Compound	Space group	Case	Functional	Remark	Result
TiO2(110) (rutile, initially clean) following 1:2 O-to-Br exchange of 1.7 O/nm²	-	A = 1.15 nm² per surface cell	r²SCAN+rVV10	a rebuilt layer, which a real surface needn't reach; from a provisional projection; sensitive to the slab's thickness	avg. ICOHP (Ti–O back bonds, intact), before modification, surface Ti binding 1 added Br -3.94 eV; back-bond strength as mean ICOHP after modification, intact Ti–O bonds of surface Ti bonded to 1 added Br -4.31 eV
2×1-reconstructed Si(001), otherwise H-terminated	-	reaction SiH2CH3* + H* → SiH2* + CH4(g) (elimination from an adsorbed fragment; the group's CH3 leaves with the other site's H) at neighbouring atoms of two dimers in one row (Si-SiH2CH3 and Si-H), lateral cell area of 2.36 nm²	ωB97M-V//r²SCAN+rVV10 with a CCSD(T) cluster correction	not checked against measurements; the path's product lies well above the lowest	reverse activation energy from the adsorbed products 0.49 eV
(0001) surface of β-Si3N4 with 6.0 OH and 6.0 NH groups per square nanometre	-	H2O adsorbed on a full inhibitor layer of (dimethylamino)trimethylsilane (bound by SiMe3(NMe2) + H* → SiC3H9* + C2H7N; 2.0 per nm²), slab cell with a surface area of 1.50 nm²	rev-vdW-DF2//r²SCAN+rVV10	r2SCAN+rVV10 missed its lab check on layers' densities and losses; the slab has a lower form	E_ads of the molecule (negative = bound) -0.32 eV
amorphous Al2O3 surface at a coverage of 7.2 OH per nm²	-	Zr atom (bonded to 4 Cl, and to 3 O of the surface) of intact adsorbed ZrCl4, coverage = 0.90/nm2	r²SCAN+rVV10	one small patch, and a learned potential made the glass; the surface is metastable, as it has a lower form; a bond of the surface opens	smallest bonded Zr–Cl distance 2.38 Å; longest Zr–Cl bond 2.63 Å; distance from Zr to the nearest surface O atom 2.23 Å; longest Zr–O(surf) bond length 2.38 Å; height relative to the topmost heavy atom of the surface before adsorption 0.2 Å
amorphous Si4O5N2	-	reaction Si-O + NH3 → Si-NH2 + H-O of one molecule with one Si-O bond, at one 1.61 Å bond picked as typical, with the attacked Si bonded to 3 O and 1 N, and the leaving O to 2 Si at an angle of 131° to the bond	r²SCAN on r²SCAN+rVV10 geometries	the same calculation in r2SCAN+rVV10 missed its lab check on reaction energies; a learned potential made the glass; the attacked bond doesn't fully break	ΔE_rxn (vs. free molecule + empty glass, negative = favourable) 1.93 eV
Mo(110), with half a layer of O in threefold hollows (2×1)	-	O atom (bonded to N, and to Mo of the surface) of intact adsorbed N2O, coverage 0.89 per nm²	RPBE ΔSCF on r²SCAN+rVV10 geometries	not checked against measurements; at best metastable, as a reacted form is lower	O 1s binding energy shift relative to O bonded to N in gas-phase N2O (work function of the adsorbate-free surface added) -5.84 eV
F⁻-induced rupture of the Si–Si bond in the model SiGe cluster SiH2(OH)-Si(SiH3)2GeH3 in water	-	explicit solvation by 3 further H2O, 1 mol dm⁻³ etchant, by an associative mechanism	ωB97M-V/SMD//B3LYP-D4	this method missed its lab check	ΔE‡_elec(gas) contribution to ΔG‡ (25 °C) -119.2 kJ/mol; continuum solvation component of the Gibbs free energy barrier at 25 °C 81.0 kJ/mol; ΔZPVE term in ΔG‡ (25 °C) 12.6 kJ/mol; finite-temperature enthalpy correction to the Gibbs free energy barrier (without ZPVE) at 25 °C -3.2 kJ/mol; contribution of the entropy of activation to ΔG‡ at 25 °C (−TΔS‡) 62.3 kJ/mol
HfZrO4	Pc	vacancy of O next to a vacancy of Zr, an ordered alloy, in its lowest form at each charge	HSE06	an unsure charge correction; not checked against measurements	relaxation volume for q = -4, EF at the VBM 9.0 Å3; defect relaxation volume in charge state -4 at EF = E_CBM 2.1 Å3
the reaction CoCl* → Co* + Cl* on Co/Si-terminated CoSi(100)	-	-	harmonic transition-state theory on rev-vdW-DF2	this method missed its lab check on barriers	decadic logarithm of the forward rate coefficient in s⁻¹ at 200 °C 4.3; decadic logarithm of the forward rate coefficient in s⁻¹ at 300 °C 5.8; decadic logarithm of the forward rate coefficient in s⁻¹ at 400 °C 6.8; log10(k_rev/s⁻¹) at 300 °C, per site at unit coverages 12.4
a Ge dangling bond (backed by two Si and one Ge) near the interface of SiO2 on relaxed Si0.75Ge0.25(001)	-	1.4 Å into the Si0.75Ge0.25 from interface 1	HISS	one site in one model; the same calculation in HSE06 failed its lab check on Si and SiC	Et − Ev (+1/0), Si0.75Ge0.25 0.28 eV; Et − Ev (0/-1), Si0.75Ge0.25 1.09 eV
clean (110) surface of RuAl	-	C atom (in C2H6FSi; bonded to 3 H and Si; one of 2 alike) of reacted SiMe3F (split into C2H6FSi (on Ru) and CH3 (on Ru)), coverage = 1.00/nm2	r²SCAN+rVV10	other products may be lower	bonded C–H distance 1.09 Å; bonded C–Si distance 1.88 Å; height relative to the topmost heavy atom of the surface before adsorption 3.6 Å
cubic Ni	#225	migration of the He interstitial, ferromagnetic state	PBEsol on rescaled RPBE geometries	not checked against measurements	migration energy for three-dimensional diffusion excluding zero-point energy 0.12 eV; migration energy Em for three-dimensional diffusion including RPBE ZPE 0.11 eV